Calculated properties

Calculations on mercury on the silicon site (Hg$_\text{Si}$) in low quartz (silicon dioxide) (net spin 0 μB at charge 0 and 1 μB at charge -1, in a metastable form at charge 0) with HISS (remark: a lower electronic state was found; one vibration describes it poorly; such values missed their lab check) yield a Huang Rhys factor (charge 0, from the geometry of charge -1) of 73, an effective phonon energy (charge 0, along the 0/-1 configuration coordinate) of 14 meV, a Huang Rhys factor (charge -1, from the geometry of charge 0) of 97, an effective phonon energy (charge -1, along the 0/-1 configuration coordinate) of 14 meV, an emission width at 0 K (electron capture at charge 0) of 0.50 eV and an emission width at 0 K (hole capture at charge -1) of 0.50 eV.

With DD-r2SCAN, we obtain for arsenic on the oxygen site (As$_\text{O}$) in beta-gallia (on the O site with 3 Ga neighbours at a mean 1.91 Å, net spin 0 μB at charge +1 and 1 μB at charge 0, in a metastable form at charge +1) (remark: a lower electronic state was found; one charge is never the lowest (negative U); one vibration describes it poorly; such values missed their lab check) a Huang Rhys factor (charge +1, from the geometry of charge 0) of 36, an effective phonon energy (charge +1, along the +1/0 configuration coordinate) of 47 meV and an effective phonon energy (charge 0, along the +1/0 configuration coordinate) of 40 meV.

With HISS, we obtain for the nitrogen–hydrogen complex (N$_\text{i}$–H$_\text{i}$) in monoclinic hafnium dioxide (net spin 0 μB at charge +2 and 1 μB at charge +1, in a metastable form at charge +2) (remark: one charge is never the lowest (negative U); one vibration describes it poorly; from an extrapolated curve; such values missed their lab check) a Huang Rhys factor (charge +1, from the geometry of charge +2) of 140.

With hybrid DFT (HSE06), we obtain for a vacancy on the nitrogen sublattice (V$_\text{N}$) in sinoite (disilicon dinitride oxide) (net spin 0 μB at charge +3 and 1 μB at charge +2) (remark: the same atoms are lower as another defect; one charge is never the lowest (negative U); one vibration describes it poorly; such values missed their lab check) a Huang Rhys factor (charge +3, from the geometry of charge +2) of 47, an effective phonon energy (charge +3, along the +3/+2 configuration coordinate) of 41 meV, a Huang Rhys factor (charge +2, from the geometry of charge +3) of 75, an effective phonon energy (charge +2, along the +3/+2 configuration coordinate) of 36 meV and an emission width at 0 K (electron capture at charge +3) of 0.52 eV.

Calculations on a vacancy of C next to a vacancy of C in 4H-SiC [P63mc] (on the hexagonal site of C and the quasi-cubic site of C, net spin 1 μB at charge +3 and 0 μB at charge +2) with DD-r2SCAN (remark: the pair isn't bound at some charges; one vibration describes it poorly; such values missed their lab check) yield a Huang Rhys factor (charge +3, from the geometry of charge +2) of 25, an effective phonon energy (charge +3, along the +3/+2 configuration coordinate) of 23 meV, a Huang Rhys factor (charge +2, from the geometry of charge +3) of 14 and an effective phonon energy (charge +2, along the +3/+2 configuration coordinate) of 42 meV.

Calculations on an iridium interstitial defect (Ir$_\text{i}$) in α-aluminium oxide (net spin 0 μB at charge -1 and 1 μB at charge -2) with DD-r2SCAN (remark: the same atoms are lower as another defect; one vibration describes it poorly; such values missed their lab check) yield a Huang Rhys factor (charge -1, from the geometry of charge -2) of 93, an effective phonon energy (charge -1, along the -1/-2 configuration coordinate) of 28 meV, an effective phonon energy (charge -2, along the -1/-2 configuration coordinate) of 30 meV and an emission width at 0 K (hole capture at charge -2) of 0.60 eV.

Calculations on sulfur on the oxygen site (S$_\text{O}$) in c-indium sesquioxide (net spin 0 μB at charge +6 and 1 μB at charge +5) with HISS (remark: it has rearranged away from the named sites; the same atoms are lower as another defect; one charge is never the lowest (negative U); an unsure charge correction; one vibration describes it poorly; such values missed their lab check) yield a Huang Rhys factor (charge +6, from the geometry of charge +5) of 52, an effective phonon energy (charge +6, along the +6/+5 configuration coordinate) of 73 meV and an effective phonon energy (charge +5, along the +6/+5 configuration coordinate) of 30 meV.

Calculations on bismuth on the silicon site (Bi$_\text{Si}$) in beta-silicon nitride (net spin 1 μB at charge -2 and 0 μB at charge -3) with HISS (remark: it has rearranged away from the named sites; one vibration describes it poorly; such values missed their lab check) yield a Huang Rhys factor (charge -2, from the geometry of charge -3) of 34, an effective phonon energy (charge -2, along the -2/-3 configuration coordinate) of 40 meV, a Huang Rhys factor (charge -3, from the geometry of charge -2) of 20, an effective phonon energy (charge -3, along the -2/-3 configuration coordinate) of 42 meV and an emission width at 0 K (hole capture at charge -3) of 0.47 eV.

With HISS, we obtain for interstitial As in diamond cubic Si [Fd-3m] (net spin 0 μB at charge +1 and 1 μB at charge 0) (remark: one vibration describes it poorly; such values missed their lab check) a Huang Rhys factor (charge +1, from the geometry of charge 0) of 22, an effective phonon energy (charge +1, along the +1/0 configuration coordinate) of 13 meV, a Huang Rhys factor (charge 0, from the geometry of charge +1) of 29, an effective phonon energy (charge 0, along the +1/0 configuration coordinate) of 15 meV, an emission width at 0 K (electron capture at charge +1) of 0.06 eV and an emission width at 0 K (hole capture at charge 0) of 0.07 eV.

With DD-r2SCAN, we obtain for sulfur on the oxygen site (S$_\text{O}$) in m-zirconium oxide (on the O site with 3 Zr neighbours at a mean 2.09 Å, net spin 0 μB at charge +4 and 1 μB at charge +3) (remark: it has rearranged away from the named sites; one charge is never the lowest (negative U); a lower electronic state was found; one vibration describes it poorly; such values missed their lab check) a Huang Rhys factor (charge +4, from the geometry of charge +3) of 40, an effective phonon energy (charge +4, along the +4/+3 configuration coordinate) of 69 meV, a Huang Rhys factor (charge +3, from the geometry of charge +4) of 66, an effective phonon energy (charge +3, along the +4/+3 configuration coordinate) of 24 meV and an emission width at 0 K (electron capture at charge +4) of 0.46 eV.

Calculations on a vacancy on the arsenic sublattice (V$_\text{As}$) in ZB gallium(III) arsenide (net spin 1 μB at charge 0 and 0 μB at charge -1) with DD-r2SCAN (remark: one charge is never the lowest (negative U); one vibration describes it poorly; from an extrapolated curve; such values missed their lab check) yield a Huang Rhys factor (charge 0, from the geometry of charge -1) of 51.

With DD-r2SCAN, we obtain for the gallium self-interstitial (Ga$_\text{i}$) in wurtzite gallium(III) nitride (net spin 1 μB at charge +2 and 0 μB at charge +1) (remark: one vibration describes it poorly; such values missed their lab check) a Huang Rhys factor (charge +2, from the geometry of charge +1) of 45, an effective phonon energy (charge +2, along the +2/+1 configuration coordinate) of 20 meV, a Huang Rhys factor (charge +1, from the geometry of charge +2) of 42, an effective phonon energy (charge +1, along the +2/+1 configuration coordinate) of 21 meV, an emission width at 0 K (electron capture at charge +2) of 0.29 eV and an emission width at 0 K (hole capture at charge +1) of 0.36 eV.

With hybrid DFT (HSE06), we obtain for P on O's site in InGaZnO4 [P2/m] (with its cations ordered, on the O site with 3 In + 1 Zn neighbours at a mean 2.12 Å, net spin 1 μB at charge +4 and 0 μB at charge +3) (remark: it has rearranged away from the named sites; one charge is never the lowest (negative U); an unsure charge correction; one vibration describes it poorly; such values missed their lab check) a Huang Rhys factor (charge +4, from the geometry of charge +3) of 55, an effective phonon energy (charge +4, along the +4/+3 configuration coordinate) of 19 meV, an effective phonon energy (charge +3, along the +4/+3 configuration coordinate) of 20 meV and an emission width at 0 K (hole capture at charge +3) of 0.40 eV.

Calculations on Sb on Si's site next to a vacancy of Ge in zinc-blende SiGe [F-43m] (an ordered alloy, net spin 0 μB at charge -1 and 1 μB at charge -2) with HISS (remark: it has rearranged away from the named sites; the same atoms are lower as another defect; a lower electronic state was found; one vibration describes it poorly; such values missed their lab check) yield a Huang Rhys factor (charge -1, from the geometry of charge -2) of 2.4, an effective phonon energy (charge -1, along the -1/-2 configuration coordinate) of 11 meV, a Huang Rhys factor (charge -2, from the geometry of charge -1) of 37, an effective phonon energy (charge -2, along the -1/-2 configuration coordinate) of 10 meV and an emission width at 0 K (electron capture at charge -1) of 0.06 eV.